Compound  Space group  System  Functional  Remark  Result
MnMo2V6  C2/m  -  HSE06  -  density of states within about 0.2 eV of the Fermi level 0.823 states/eV per atom
ScYAs (101) surface  P4/nmm  10.8 Å film  HSE06  -  density of states within about 0.2 eV of the Fermi level 0.735 states/eV per atom
PtTbP (11-20) surface  P-6m2  4.1 Å film  PBEsol  -  density of states within about 0.2 eV of the Fermi level 2.522 states/eV per atom; spin polarisation near the Fermi level -83.24 %; largest spin moment on one atom 5.772 μB
B27-TiB  -  -  LDA  -  density of states within about 0.2 eV of the Fermi level 0.522 states/eV per atom
Ni2CaP4 (010) surface  Fddd  6.9 Å film  optPBE-vdW  -  density of states within about 0.2 eV of the Fermi level 0.392 states/eV per atom
Ru2Ag3LiO6 (010) surface  C2/m  8.9 Å film  PBEsol  -  density of states within about 0.2 eV of the Fermi level 0.457 states/eV per atom; spin polarisation near the Fermi level -8.00 %; largest spin moment on one atom 0.853 μB
CrNa3O4  I-42m  -  GAM  -  density of states within about 0.2 eV of the Fermi level 0.547 states/eV per atom; spin polarisation near the Fermi level 100 %; largest spin moment on one atom 1.033 μB
Pd5Ag  P4/mmm  (110) surface, 11.7 Å film  HISS  doubtful  density of states within about 0.2 eV of the Fermi level 0.710 states/eV per atom